trigonal Ag$_2$InAlO$_4$ [P$\bar{3}$m1], at 600 kelvin by r2SCAN meta-GGA → 50% thermal conductivity accumulation frequency at 100 nm grain size 116 cm-1, 90% thermal conductivity accumulation frequency at 100 nm grain size 270 cm-1
monoclinic Na$_2$Cd$_3$Br$_8$ [C2/m], at 300 kelvin by r2SCAN+rVV10 → 50% thermal conductivity accumulation frequency at 100 nm grain size 25 cm-1, 90% thermal conductivity accumulation frequency at 100 nm grain size 80 cm-1
BiZn2ScO6 [R3], at 300 K by r2SCAN meta-GGA → 50% thermal conductivity accumulation frequency at 100 nm grain size 60 cm-1, 90% thermal conductivity accumulation frequency at 100 nm grain size 239 cm-1
LaBO3 [Pnma], at 300 K by r2SCAN meta-GGA → 50% thermal conductivity accumulation frequency at 100 nm grain size 78 cm-1, 90% thermal conductivity accumulation frequency at 100 nm grain size 227 cm-1
Ba2Cu(AsO4)2 [C2/m], at 600 K by r2SCAN meta-GGA → 50% thermal conductivity accumulation frequency at 100 nm grain size 53 cm-1, 90% thermal conductivity accumulation frequency at 100 nm grain size 394 cm-1
CaV4O9 [P4/n], at 600 K by r2SCAN+U → 50% thermal conductivity accumulation frequency at 100 nm grain size 82 cm-1, 90% thermal conductivity accumulation frequency at 100 nm grain size 436 cm-1
Gd2GeO5 [Pnma], at 600 K by r2SCAN meta-GGA → 50% thermal conductivity accumulation frequency at 100 nm grain size 61 cm-1, 90% thermal conductivity accumulation frequency at 100 nm grain size 230 cm-1
monoclinic palladium diselenide [P2$_1$/c], at 300 kelvin by r2SCAN+rVV10 → 50% thermal conductivity accumulation frequency at 100 nm grain size 62 cm-1, 90% thermal conductivity accumulation frequency at 100 nm grain size 180 cm-1
tetragonal CdZn$_4$Se$_5$ [I$\bar{4}$m2], at 300 kelvin by r2SCAN meta-GGA → 50% thermal conductivity accumulation frequency at 100 nm grain size 61 cm-1, 90% thermal conductivity accumulation frequency at 100 nm grain size 117 cm-1
monoclinic Rb$_3$TlIn$_2$O$_6$ [C2/m], at 300 kelvin by r2SCAN meta-GGA → 50% thermal conductivity accumulation frequency at 100 nm grain size 69 cm-1, 90% thermal conductivity accumulation frequency at 100 nm grain size 151 cm-1
SrMn2(P2O7)2 [P-1], at 600 K by r2SCAN+U → 50% thermal conductivity accumulation frequency at 100 nm grain size 84 cm-1, 90% thermal conductivity accumulation frequency at 100 nm grain size 480 cm-1
LaSc3S6 [P21/m], at 600 K by r2SCAN meta-GGA → 50% thermal conductivity accumulation frequency at 100 nm grain size 71 cm-1, 90% thermal conductivity accumulation frequency at 100 nm grain size 185 cm-1
orthorhombic Mg$_3$ZnO$_4$ [Pmmm], at 300 kelvin by r2SCAN meta-GGA → 50% thermal conductivity accumulation frequency at 100 nm grain size 221 cm-1, 90% thermal conductivity accumulation frequency at 100 nm grain size 420 cm-1
rhombohedral Sr$_2$Zr$_7$O$_{16}$ [R$\bar{3}$], at 300 kelvin by r2SCAN meta-GGA → 50% thermal conductivity accumulation frequency at 100 nm grain size 88 cm-1, 90% thermal conductivity accumulation frequency at 100 nm grain size 198 cm-1
rhombohedral RbPrS$_2$ [R$\bar{3}$m], at 600 kelvin by r2SCAN+rVV10 → 50% thermal conductivity accumulation frequency at 100 nm grain size 58 cm-1, 90% thermal conductivity accumulation frequency at 100 nm grain size 116 cm-1
tetragonal cobalt manganite [I4$_1$/amd], at 600 kelvin by r2SCAN+U → 50% thermal conductivity accumulation frequency at 100 nm grain size 92 cm-1, 90% thermal conductivity accumulation frequency at 100 nm grain size 336 cm-1